{"compound": "AlN", "space_group": "P63mc", "system": "wurtzite structure, under a constant hydrostatic pressure of 4 GPa, in shear on (0001) along [1-100], other stresses relaxed, stress and strain counted from the hydrostatic state", "method": "DFT-r2SCAN", "ΔV/V0 at shear strain γ = 21% [%]": -1.0, "ΔV/V0 at shear strain γ = 24.5% [%]": -1.6, "ΔV/V0 at shear strain γ = 28% [%]": -2.3, "ΔV/V0 at shear strain γ = 31.5% [%]": -3.3}
{"compound": "Si", "space_group": "#227", "system": "tensile loading in the [110] direction, uniaxial stress state", "method": "DFT-r2SCAN", "volume change at 30% tensile strain [%]": 5.6, "volume change at 31.2% tensile strain [%]": 5.3, "volume change at 32.5% tensile strain [%]": 0.7}